Calculated properties

We ran transition-state theory on r2SCAN+rVV10 on the reaction O-H* + MoO2Cl2 → O-MoO2Cl* + HCl at a full inhibitor layer of pyridine (bound by pyridine → pyridine*; 2.1 per nm²) on amorphous SiO2 with 4.1 OH per nm² (1.45 nm² cell, gas at 10 Pa) (remark: not checked against measurements; one patch of a glass that a learned potential made; the slab has a lower form; with estimated vibrations) and found that its log10 of the site-normalised net rate (s⁻¹) at 250 °C, parallel reactions not considered is 0.3, its log10 of the site-normalised net rate (s⁻¹) at 400 °C, parallel reactions not considered is 0.2 and its log10 of the site-normalised net rate (s⁻¹) at 550 °C, parallel reactions not considered is 0.2.

We ran RPBE//rev-vdW-DF2 on the reaction SiH2I* → SiHI* + H* on Cu(111) and found that its activation barrier relative to the adsorbed reactant is 0.52 eV.

We ran PBEsol on HSE06 geometries on a F–N defect pair (FO–NO) in wurtzite ZnO (charge +1, spin 1/2, about Cs symmetry, nucleus: Zn with 1 N at 1.94 Å and 3 O at 1.98 to 1.99 Å, 1.94 Å from the atom with the most spin) and found that its C$_{Q}$(⁶⁷Zn) is -14.8 MHz and its Voronoi spin population of the atom is 0.021 electrons.

When the (320) surface of Mo in Im-3m (unreconstructed, vicinal to (110)) is calculated with RPBE on rescaled PBEsol geometries (remark: not checked against measurements), the work function Φ is 4.12 eV. As measured, Mo (bcc, Im-3m) has a work function of 4.6 eV.

We ran B2GP-PLYP-D3(BJ)//ωB97X-D3(BJ) on the gas-phase dissociative electron attachment e⁻ + RhCp(chd) → RhCp⁻ + chd (chd: 1,3-cyclohexadiene) (remark: not checked against measurements) and found that its 0 K thermochemical limit for the reaction is 3.26 eV.

We ran ωB97M-V//r2SCAN+rVV10 on the reaction O-H* + AlH3(NEtMe2) → O-AlH2(NEtMe2)* + H2 (first ligand exchange) on hydroxylated α-Al2O3(0001), with 15.3 bridging OH per nm² (1.37 nm² cell) (remark: r2SCAN+rVV10 missed its lab check on barriers) and found that its surface reaction barrier from the adsorbed reactant, E$_{act}$ is 0.83 eV, its transition state energy with respect to the isolated reactants is -0.33 eV and its barrier for the back reaction of the adsorbed products is 1.11 eV.

We ran DD-r2SCAN on a Sn–vacancy defect pair (SnIn–VIn) in InGaZnO$_{4}$ in P2/m (no cation disorder, lowest-energy defect geometry at each charge) (remark: not checked against measurements) and found that its (-2/-1) charge transition level above the VBM is 1.91 eV, its d(E$_{T}$ − E$_{V}$)/dp, -1/-2 level is -6 meV/GPa and its shift per unit pressure of the (-1/-2) trap depth measured from the conduction band edge, E$_{C}$ − E$_{T}$ is 29 meV/GPa.

We ran ωB97M-V//ωB97X-D3(BJ) on the gas-phase dissociative electron attachment e⁻ + tBuCOOH → CH3C(CH2)(CH3)C(O)OH⁻ (rearranged) + H (parent molecule: pivalic acid) (remark: not checked against measurements) and found that its 0 K thermochemical limit for the reaction is 1.31 eV.